Simulation summary

According to r2SCAN+rVV10, one yttrium atom on a suspended hexagonal BN single layer containing a double vacancy (where the atom settles on the sheet) has a net Bader charge of Y of 1.62 e, a site-projected moment of Y (Hirshfeld scheme) of 0.52 Bohr magnetons, a total magnetic moment of 1 Bohr magnetons, a distance of closest approach between Y and N atoms of 2.10 Å and a distance of closest approach between Y and B atoms of 2.77 Å.
At the DFT (r2SCAN) level, an extra Y atom in amorphous Ta2N (relaxed from the largest voids, mean over sites) (remark: a learned potential made the glass) shows a net Bader charge on Y at the saddle point of the lowest-barrier jump of 1.52 e, a Bader volume of Y at the saddle point of the lowest-barrier hop of 14.0 Å^3, an on-site magnetic moment of yttrium at the saddle point of the lowest-activation-energy hop of 0.0 Bohr magnetons and a first-neighbor distance of Y at the saddle of the hop with the lowest activation energy of 2.23 Å.
According to r2SCAN on r2SCAN+rVV10 geometries, a surface Y atom (bonded to 4 O and 3 F; 1.3 Å below the surface's top heavy atom; one of 8 alike) of Y₂O₃(111) (bixbyite, fluorinated, F coverage 9.3 nm⁻²) (remark: one of several forms of this termination) has a Q_Bader of Y (ground state) of 2.25 e, a Q_Bader of Y (final state, incl. core-hole charge) of 2.58 e and a full span of initial-state Y 3d5/2 XPS shifts within the set of like atoms (highest − lowest) of 0.44 eV.
At the DFT (r2SCAN) level, Y(Hf)–V(O) in monoclinic ZrHfO₄ (Pc) (polar orthorhombic phase, Hf and Zr in alternate (001) planes, charge +1, on the O site with 2 Hf at 2.04 to 2.13 Å and 1 Zr at 2.17 Å, atom: Y with 7 O at 2.18 to 2.89 Å, part of the defect) shows a QTAIM atomic charge of Y in the ground state of 2.21 e.